Computed values

NiRhP in P4/nmm, tetragonal, r2SCAN-relaxed structure by r2SCAN + Boltzmann transport with a constant mean free path (remark: this method missed its lab check; the bands' parts of the mean Hall coefficient nearly cancel, so unequal scattering could change even its sign) => apparent carrier density from the size of the mean Hall coefficient at 295 K 5.30 ×10²² cm⁻³, Hall mobility at 295 K per nm of mean free path 0.377 cm²/(V s)
ordered Na0.5Li2.5Sn2 in R3m, rhombohedral, r2SCAN-relaxed structure by r2SCAN + spin-orbit coupling + Boltzmann transport with a constant mean free path (remark: the same calculation in r2SCAN missed its lab check) => apparent carrier density from the size of the mean Hall coefficient at 295 K 0.637 ×10²² cm⁻³, Hall mobility at 295 K per nm of mean free path 2.69 cm²/(V s)
LaNi in Cmcm, orthorhombic, r2SCAN cell and atomic positions, with b > c > a by PBEsol + Boltzmann transport with a constant mean free path (remark: the same calculation in r2SCAN missed its lab check; so anisotropic that a polycrystal's value can lie far from the mean) => apparent carrier density from the size of the mean Hall coefficient at 295 K 6.30 ×10²² cm⁻³, Hall mobility at 295 K per nm of mean free path 0.828 cm²/(V s)
TaH2 in Fm-3m, cubic, r2SCAN-relaxed structure by PBEsol + Boltzmann transport with a constant mean free path (remark: the same calculation in r2SCAN missed its lab check) => apparent carrier density from the size of the mean Hall coefficient at 295 K 3.63 ×10²² cm⁻³, Hall mobility at 295 K per nm of mean free path 2.38 cm²/(V s)
Heusler ScNi2Sn in Fm-3m, cubic, r2SCAN-relaxed structure by HSE06 + Boltzmann transport with a constant mean free path (remark: the same calculation in r2SCAN missed its lab check) => apparent carrier density from the size of the mean Hall coefficient at 295 K 1.76 ×10²² cm⁻³, Hall mobility at 295 K per nm of mean free path 2.75 cm²/(V s)
LuPtGa in Pnma, orthorhombic, relaxed using the r2SCAN functional, b the shortest axis and c the longest by LAK + Boltzmann transport with a constant mean free path (remark: the same calculation in r2SCAN missed its lab check; so anisotropic that a polycrystal's value can lie far from the mean) => apparent carrier density from the size of the mean Hall coefficient at 295 K 9.10 ×10²² cm⁻³, Hall mobility at 295 K per nm of mean free path 0.476 cm²/(V s)
IrPdB in Fdd2, orthorhombic, relaxed using the r2SCAN functional, c the shortest axis and b the longest by r2SCAN + Boltzmann transport with a constant mean free path (remark: this method missed its lab check; the bands' parts of the mean Hall coefficient nearly cancel, so unequal scattering could change even its sign) => apparent carrier density from the size of the mean Hall coefficient at 295 K 4.01 ×10²² cm⁻³, Hall mobility at 295 K per nm of mean free path 0.928 cm²/(V s)
SrCd in Pm-3m, r2SCAN structure by r2SCAN + spin-orbit coupling + Boltzmann transport with a constant mean free path (remark: the same calculation in r2SCAN missed its lab check) => apparent carrier density from the size of the mean Hall coefficient at 295 K 9.51 ×10²² cm⁻³, Hall mobility at 295 K per nm of mean free path 0.465 cm²/(V s)
orthorhombic TaNi3, r2SCAN cell and atomic positions, with b > c > a by LAK + Boltzmann transport with a constant mean free path (remark: the same calculation in r2SCAN missed its lab check; so anisotropic that a polycrystal's value can lie far from the mean) => apparent carrier density from the size of the mean Hall coefficient at 295 K 5.97 ×10²² cm⁻³, Hall mobility at 295 K per nm of mean free path 0.757 cm²/(V s)
hcp Zn in P63/mmc, r2SCAN structure by PBEsol + Boltzmann transport with a constant mean free path (remark: the same calculation in r2SCAN missed its lab check) => apparent carrier density from the size of the mean Hall coefficient at 295 K 4.24 ×10²² cm⁻³, Hall mobility at 295 K per nm of mean free path 1.60 cm²/(V s)
ScPdGe in P-62m, hexagonal, r2SCAN-relaxed structure by PBEsol + Boltzmann transport with a constant mean free path (remark: the same calculation in r2SCAN missed its lab check) => apparent carrier density from the size of the mean Hall coefficient at 295 K 11.1 ×10²² cm⁻³, Hall mobility at 295 K per nm of mean free path 0.383 cm²/(V s)
ordered ZrSb0.5P0.5 in P6_3/mmc, hexagonal, r2SCAN-relaxed structure by HSE06 + Boltzmann transport with a constant mean free path (remark: the same calculation in r2SCAN missed its lab check) => apparent carrier density from the size of the mean Hall coefficient at 295 K 0.446 ×10²² cm⁻³, Hall mobility at 295 K per nm of mean free path 3.54 cm²/(V s)
skutterudite LaOs4As12, r2SCAN-relaxed structure by LAK + Boltzmann transport with a constant mean free path (remark: the same calculation in r2SCAN missed its lab check) => apparent carrier density from the size of the mean Hall coefficient at 295 K 0.342 ×10²² cm⁻³, Hall mobility at 295 K per nm of mean free path 5.56 cm²/(V s)
Lu2Ni2Al in Immm, orthorhombic, r2SCAN-relaxed structure, a < b < c by HSE06 + Boltzmann transport with a constant mean free path (remark: the same calculation in r2SCAN missed its lab check; so anisotropic that a polycrystal's value can lie far from the mean) => apparent carrier density from the size of the mean Hall coefficient at 295 K 7.20 ×10²² cm⁻³, Hall mobility at 295 K per nm of mean free path 0.622 cm²/(V s)
L21 Ni2TiSn, r2SCAN-relaxed structure by LAK + Boltzmann transport with a constant mean free path (remark: the same calculation in r2SCAN missed its lab check; the lattice has imaginary phonons at 295 K in one or more functionals) => apparent carrier density from the size of the mean Hall coefficient at 295 K 2.00 ×10²² cm⁻³, Hall mobility at 295 K per nm of mean free path 2.35 cm²/(V s)
B2 ScPt in Pm-3m, cubic, r2SCAN-relaxed structure by r2SCAN + Boltzmann transport with a constant mean free path (remark: this method missed its lab check; the lattice has imaginary phonons at 295 K in one or more functionals; the bands' parts of the mean Hall coefficient nearly cancel, so unequal scattering could change even its sign) => apparent carrier density from the size of the mean Hall coefficient at 295 K 32.8 ×10²² cm⁻³, Hall mobility at 295 K per nm of mean free path 0.253 cm²/(V s)
Sc2Ir5SiB2 in P4/mbm, tetragonal, r2SCAN-relaxed structure by HSE06 + Boltzmann transport with a constant mean free path (remark: the same calculation in r2SCAN missed its lab check; so anisotropic that a polycrystal's value can lie far from the mean) => apparent carrier density from the size of the mean Hall coefficient at 295 K 0.951 ×10²² cm⁻³, Hall mobility at 295 K per nm of mean free path 2.80 cm²/(V s)
BaSn3 in P6_3/mmc, hexagonal, r2SCAN-relaxed structure by PBEsol + Boltzmann transport with a constant mean free path (remark: the same calculation in r2SCAN missed its lab check; so anisotropic that a polycrystal's value can lie far from the mean) => apparent carrier density from the size of the mean Hall coefficient at 295 K 1.43 ×10²² cm⁻³
L12 ZrIr3 in Pm-3m, r2SCAN structure by r2SCAN + Boltzmann transport with a constant mean free path (remark: this method missed its lab check) => apparent carrier density from the size of the mean Hall coefficient at 295 K 3.77 ×10²² cm⁻³, Hall mobility at 295 K per nm of mean free path 1.97 cm²/(V s)
Zr3Cu4Ge2 in P-62m, hexagonal, r2SCAN-relaxed structure by LAK + Boltzmann transport with a constant mean free path (remark: the same calculation in r2SCAN missed its lab check) => apparent carrier density from the size of the mean Hall coefficient at 295 K 0.735 ×10²² cm⁻³, Hall mobility at 295 K per nm of mean free path 2.60 cm²/(V s)
KHg2 in Imma, r2SCAN structure, axes a < b < c by r2SCAN + Boltzmann transport with a constant mean free path (remark: this method missed its lab check) => apparent carrier density from the size of the mean Hall coefficient at 295 K 2.30 ×10²² cm⁻³, Hall mobility at 295 K per nm of mean free path 1.48 cm²/(V s)
BaCuN in C2/c, monoclinic, r2SCAN-relaxed structure, b < c < a by r2SCAN + Boltzmann transport with a constant mean free path (remark: this method missed its lab check; its Fermi surface is small, so slight doping could change this greatly; it has a gap, or nearly one, in some functional, so may be no metal; the bands' parts of the mean Hall coefficient nearly cancel, so unequal scattering could change even its sign; so anisotropic that a polycrystal's value can lie far from the mean) => apparent carrier density from the size of the mean Hall coefficient at 295 K 0.0147 ×10²² cm⁻³, Hall mobility at 295 K per nm of mean free path 3.65 cm²/(V s)
MnP-type PdSi in Pnma, r2SCAN structure, axes b < a < c by HSE06 + Boltzmann transport with a constant mean free path (remark: the same calculation in r2SCAN missed its lab check) => apparent carrier density from the size of the mean Hall coefficient at 295 K 5.91 ×10²² cm⁻³, Hall mobility at 295 K per nm of mean free path 0.771 cm²/(V s)
BaMg2Si2 in I4/mmm, tetragonal, r2SCAN-relaxed structure by HSE06 + Boltzmann transport with a constant mean free path (remark: the same calculation in r2SCAN missed its lab check) => apparent carrier density from the size of the mean Hall coefficient at 295 K 0.318 ×10²² cm⁻³, Hall mobility at 295 K per nm of mean free path 2.67 cm²/(V s)